Simulation summary

TiTe5 (Cm)
functional: r2SCAN+rVV10 shifted to the HSE06 gap
static refractive index n(0): 5.40
ε∞: 29.2
index of refraction at 589 nm: 3.47
double refraction at long wavelengths: 3.186
optical birefringence at 589 nm: 0.531
direct absorption edge (α = 1 μm⁻¹): 0.73 eV